Computed values

| Crystal | Symmetry | Case | Theory | Remark | Result |
|---|---|---|---|---|---|
| Sc2GaAl3N6 | P3m1 | - | HSE03 | - | theoretical lowest direct band-gap energy E_dir 2.921 eV |
| InHF2 | P4/mmm | - | mBJ | - | theoretical lowest direct band-gap energy E_dir 6.051 eV |
| hcp elemental ruthenium | P6_3/mmc, no. 194 | (0001)-plane biaxial strain: +1.5% | WC | - | average DOS within approximately ±0.2 eV of the Fermi level 0.802 states/eV per atom; Fermi velocity averaged over the Fermi surface 6.680 10⁵ m/s |
| indium gallium arsenide (In2Ga5As7) | R3m, no. 160 | (0001) in-plane biaxial strain of +2%, no out-of-plane cell relaxation | PBE | - | strain energy Es 7.903 meV/atom; direction-averaged in-plane stress σip (positive for tension) 2.480 GPa |
| ordered Sc0.5In0.5N | P4/mmm, no. 123 | - | r2SCAN0 | - | theoretical lowest direct band-gap energy E_dir 3.268 eV |
| Sr2TiNbO6 | I4/m | -2% uniaxial strain along [100] | PW91 | - | average DOS within approximately ±0.2 eV of the Fermi level 0.215 states/eV per atom |
| PdNi | C2/m | - | optB88-vdW | doubtful: it includes the strain energy of another functional's geometry | formation energy from the elements 0.05 eV/atom |
| ScBSb2 | Amm2, no. 38 | - | PBE | - | average DOS within approximately ±0.4 eV of the Fermi level 0.488 states/eV per atom |